r2SCAN gives LiAlSe2 (I-42d, #122) an electron effective mass of 0.40 electron masses.